DFT results

Q: What does DFT-r2SCAN give for AlGeO3 (P-31m)?
A: The hydrogenic donor binding energy is 129.4 meV, the a_B* of a hydrogen-like donor is 7.3 Å, the shallow-acceptor binding energy (hydrogenic effective-mass model) is 324.0 meV, the effective acceptor Bohr radius a_A is 3.0 Å and the effective static dielectric constant seen by a point charge is 7.8.